BaIn2Si3O10 (P2_1/m, No. 11), at T = 300 K; r²SCAN; a-axis lattice thermal conductivity: 3.8 W m-1 K-1; κph ∥ b: 3.1 W m-1 K-1; κL along c: 4.5 W m-1 K-1
Ag2MgGeS4 (Pmn2_1, No. 31), at T = 300 K; r²SCAN; a-axis lattice thermal conductivity: 1.4 W m-1 K-1; κph ∥ b: 0.71 W m-1 K-1; κL along c: 0.94 W m-1 K-1
Cs2Ni3S4 (P6_3/mmc, No. 194), at T = 600 K; r²SCAN+rVV10; a-axis lattice thermal conductivity: 2.2 W m-1 K-1; κph ∥ b: 2.2 W m-1 K-1; κL along c: 0.41 W m-1 K-1
ZnAl10O16 (R3m), at 300 K; r²SCAN; κL: 22 W m-1 K-1; κL (isotopically pure): 23 W m-1 K-1; polycrystalline lattice thermal conductivity (100 nm grain size): 11 W m-1 K-1; lattice thermal diffusivity αL: 7.6 mm²/s; constant-volume heat capacity: 2.88 MJ/(m³ K); heat-capacity-weighted anharmonic phonon linewidth as a percentage of frequency: 0.78